According to r2SCAN+rVV10, an originally pristine α-quartz SiO<sub>2</sub>(0001) siloxane surface that has adsorbed 3.5 HCl per square nanometer (1.44 nm² surface cell) (remark: a rebuilt layer, which a real surface needn't reach; from a provisional projection) has a mean ICOHP of the intact back bonds to Si before the modification (lifted surface O bonded to 1 H of the added atoms) of -9.09 eV and a mean ICOHP of the intact back bonds to Si after the modification (lifted surface O bonded to 1 H of the added atoms) of -9.46 eV. At the r2SCAN+rVV10 level, HBr-covered Si(100), 1.7 molecules/nm² adsorbed on the clean p(2×2) buckled-dimer reconstruction (1.18 nm² surface cell) (remark: from a provisional projection) shows a mean ICOHP of the intact back bonds to Si before the modification (surface Si bonded to 1 Br of the added atoms) of -5.42 eV and a mean ICOHP of the intact back bonds to Si after the modification (surface Si bonded to 1 Br of the added atoms) of -5.30 eV. At the r2SCAN+rVV10 level, HF/β-Si<sub>3</sub>N<sub>4</sub>(0001) (adsorbed amount 5.3 nm⁻², surface groups before adsorption: 6.0 F/nm² and 6.0 NH/nm²) (1.50 nm² surface cell) (remark: a rebuilt layer, which a real surface needn't reach; from a provisional projection) shows a mean ICOHP of the intact back bonds to Si before the modification (lifted surface N bonded to 1 H of the added atoms) of -8.79 eV and a mean ICOHP of the intact back bonds to Si after the modification (lifted surface N bonded to 1 H of the added atoms) of -9.08 eV.